First-principles data

Task: estimate the ωB97M-V/SMD//B3LYP-D4 result for Si–O bond cleavage in SiF₃-OSiF₃ (a cluster model of SiO₂) by F⁻ in aqueous solution (3 additional explicit water molecules, 1 M etchant, associative mechanism) (remark: this method missed its lab check).
Answer: relative electronic energy of the first intermediate (adduct, separated reactants = 0) -123.8 kJ/mol, E_el(TS2, Si–O forming) − E_el(separated reactants) -114.8 kJ/mol, E_elec rel. to isolated reactants (2nd intermediate, adduct) -149.7 kJ/mol, electronic energy of the third transition state relative to the separated reactants (Si-O breaks and 3 H transfers) -102.4 kJ/mol and ΔE_elec of the product complex vs. separated reactants -126.2 kJ/mol